Computed values

HSE06 predicts that interstitial H near the Si(110)/SiO₂ interface (on the a-SiO₂ side, 5.2 Å from interface 2, bonds: 1 O at charge +1, 1 Si at charge -1) (remark: one site in one model; one charge is only metastable; a lower state of another sort isn't counted; this method missed its lab check) has a +1/0 trap level above the silicon valence band edge of 1.67 eV, a thermodynamic transition level (+1/0), energy below the conduction band minimum of Si of -0.55 eV, a (+1/0) charge transition level above the VBM of amorphous SiO₂ of 5.27 eV and a conduction band minimum of amorphous SiO₂ minus the (+1/0) charge transition level of 2.21 eV.